DFT results

We ran r2SCAN meta-GGA on AsCTi₂ (P6₃/mmc) and found that its electric field gradient V_zz at Ti is -0.11 ×10²¹ V/m², its η of the EFG at Ti is 0.00, its magnitude of the Ti quadrupole coupling constant is 0.654 MHz, its highest pure quadrupole resonance frequency of titanium is 0.140 MHz, its electric field gradient V_zz at C is 0.13 ×10²¹ V/m² and its η of the EFG at C is 0.00. We ran r²SCAN+rVV10 on Ag₄Sb₄Sr₃ (Immm) and found that its electric field gradient V_zz at Ag is -1.95 ×10²¹ V/m² and its η of the EFG at Ag is 0.98. When GaNbS₂ (P6̄m2) is calculated with r2SCAN meta-GGA, the electric field gradient V_zz at Ga is 0.88 ×10²¹ V/m², the η of the EFG at Ga is 0.00, the magnitude of the Ga quadrupole coupling constant is 3.65 MHz, the highest pure quadrupole resonance frequency of gallium is 1.82 MHz, the electric field gradient V_zz at Nb is -3.21 ×10²¹ V/m² and the η of the EFG at Nb is 0.00. When Y2Pd2Sn (P4/mbm) is calculated with r2SCAN meta-GGA, the electric field gradient V_zz at Sn is 8.90 ×10²¹ V/m² and the η of the EFG at Sn is 0.00.